Computed values

We ran r²SCAN+D3(BJ) on monoclinic tantalum sulfide (Ta5S8) (C2/m) (biaxially strained by +1.6% in the (100) plane) and found that its longest distance from S to its first shell of neighbours is 2.540 Å and its strain normal to the (100) plane is -0.915 %.
We ran r2SCAN on tetragonal strontium iridium phosphide (SrIr4P3) (P4/mmm) and found that its formation energy is -0.76 eV/atom.